Calculations on a neutral interstitial C atom in LaZrN2 in R-3m (periodic cell with 28 atoms) with AM05 yield a density of states within about 0.4 eV of the Fermi energy of 0.249 states/eV per atom.
Calculations on neutral antisite Au on the Cu sublattice in Pd5Au2Cu in Pbam (periodic cell with 32 atoms) with HISS yield a density of states within about 0.4 eV of the Fermi energy of 0.481 states/eV per atom.
With HISS, we obtain for a neutral U vacancy in U2N2Te in P-3m1 (30-atom cell) a total magnetization of the cell of 18 Bohr magnetons and a maximum local spin moment of 1.651 Bohr magnetons.
With HSE12, we obtain for Mg4NbRh5 in P4/mmm a density of states within about 0.4 eV of the Fermi energy of 0.301 states/eV per atom.
Calculations on GaSn7Si6Ge10 in P1 (intermediate pair configuration) with SOGGA (remark: doubtful: it includes the strain energy of another functional's geometry) yield an E(pair) − E(isolated defects) of 0.137 eV.
With HSE, we obtain for Ti2V2C3(001) surface in C2/m (t_film = 4.9 Å) (remark: doubtful: a missing or small moment may come from starting with too little spin, or none) a workfunction of 3.65 eV.
Calculations on Mg2MoPd9 in P4/mmm with HSEsol yield a density of states within about 0.4 eV of the Fermi energy of 0.458 states/eV per atom.
Calculations on FePd3Au(001) surface in C2/c (t_film = 6.7 Å) with GGA-PBEsol yield an E_surf of 1.59 J m-2.